DFT results

the reaction CF3C(O)2CC(CF3)O* → CC(CF3)O* + CF3C(O)O* on Ir(100) by r2SCAN+rVV10//rev-vdW-DF2 (remark: the same calculation in rev-vdW-DF2 missed its lab check) => energy barrier for the surface reaction from the adsorbed initial state 0.53 eV
H loss from SiH3CH3* to give SiH2CH3* and H* on the Si-terminated (110) facet of Mo3Si already carrying 7.4 Br adatoms per nm², 1.35 nm² surface supercell by optB88-vdW//rev-vdW-DF2 (remark: the same calculation in rev-vdW-DF2 missed its lab check on clean surfaces' barriers; the layer rearranges into a higher form than its reference, and a lower one may exist) => energy barrier for the surface reaction from the adsorbed initial state 1.14 eV, reverse barrier height, E_b,rev, from products at infinite separation on the surface 0.49 eV, apparent activation energy relative to the gas-phase reactant 0.82 eV
the reaction Rh(CH2CHCH2)(CO)2* → Rh(CH2CCH2)(CO)2* + H* on Si-terminated MnP-type RhSi(011) (axes b < a < c) precovered with 12.6 Si per nm², 1.58 nm² cell by RPBE//rev-vdW-DF2 (remark: an adsorbed state may be short-lived; the barrier may be too high, as the path starts above the reactants' lowest state; the search may have missed a lower arrangement of the layer) => energy barrier for the surface reaction from the adsorbed initial state 2.12 eV
surface reaction C5H5* → cyclo[CCHCHCHCH]* + H* on Mo5Si3(110) (Si termination) by RPBE//rev-vdW-DF2 => energy barrier for the surface reaction from the adsorbed initial state 0.96 eV
AlH(CH3)2* → AlH(CH3)* + CH3* on Al-terminated Al3Ti(110) with 3.6 N(CH3)2 nm⁻² preadsorbed, 1.4 nm² surface supercell by optB88-vdW//rev-vdW-DF2 (remark: the same calculation in rev-vdW-DF2 missed its lab check on clean surfaces' barriers; the layer rearranges into a higher form than its reference, and a lower one may exist; an adsorbed state may be short-lived; it may split as it lands; the saddle has no imaginary mode on a rigid slab) => energy barrier for the surface reaction from the adsorbed initial state 0.15 eV
the reaction SiCl4* → SiCl3* + Cl* on Si-terminated tetragonal MoSi2(112) precovered with 5.6 I per nm², 1.24 nm² cell by optB88-vdW//rev-vdW-DF2 (remark: the same calculation in rev-vdW-DF2 missed its lab check on clean surfaces' barriers; the surface itself rearranges; the barrier may be too high, as the path starts above the reactants' lowest state; the layer rearranges into a higher form than its reference, and a lower one may exist; the search may have missed a lower arrangement of the layer) => energy barrier for the surface reaction from the adsorbed initial state 2.15 eV
surface reaction CCHCHCHCHC_ads → CCHCHCHCC_ads + H_ads on single-crystal Pt(111) by RPBE//rev-vdW-DF2 => energy barrier for the surface reaction from the adsorbed initial state 1.48 eV
cleavage reaction N2H4(a) → 2 NH2(a) on the NH-covered Mo(321) facet (12.6 NH per square nanometre), 1.11 nm² surface supercell by RPBE//rev-vdW-DF2 (remark: the barrier may be too high, as the path starts above the reactants' lowest state) => energy barrier for the surface reaction from the adsorbed initial state 0.58 eV, reverse barrier height, E_b,rev, from products at infinite separation on the surface 4.42 eV, TS energy shift, covered minus clean surface, gas-referenced 1.34 eV
HCl dissociation (HCl* → Cl* + H*) on Al/Ir-terminated IrAl(110) carrying 7.8 preadsorbed Cl per square nanometre, 1.02 nm² surface supercell by optB88-vdW//rev-vdW-DF2 (remark: the same calculation in rev-vdW-DF2 missed its lab check on clean surfaces' barriers; the barrier may be too high, as the path starts above the reactants' lowest state; the layer rearranges into a higher form than its reference, and a lower one may exist) => energy barrier for the surface reaction from the adsorbed initial state 0.87 eV, apparent activation energy relative to the gas-phase reactant 0.67 eV
the reaction Ru(Me-amd)2(CO)2* → Ru(Me-amd)2(CO)* + CO* on Al-terminated RuAl(100) precovered with 4.3 C2H5 per nm², 1.61 nm² cell, Me-amd: N,N'-dimethylacetamidinate by rev-vdW-DF2 (remark: this method missed its lab check on clean surfaces' barriers) => energy barrier for the surface reaction from the adsorbed initial state 1.86 eV, apparent activation energy relative to the gas-phase reactant 0.92 eV
the reaction Al(CH3CH(CH2)CH3)2F* → Al(CH3CH(CH2)CH3)2* + F* on Al-terminated Ni2Al3(10-11) by rev-vdW-DF2 (remark: this method missed its lab check) => energy barrier for the surface reaction from the adsorbed initial state 0.62 eV, apparent activation energy relative to the gas-phase reactant -1.53 eV
elementary step SiH3Cl* → SiH2Cl* + H* on CoSi(100) (Co/Si termination, CH2CHCH2 precoverage 3.4 nm⁻²), 1.17 nm² surface supercell by rev-vdW-DF2 (remark: this method missed its lab check on clean surfaces' barriers; the layer rearranges into a higher form than its reference, and a lower one may exist; it may split as it lands) => energy barrier for the surface reaction from the adsorbed initial state 0.16 eV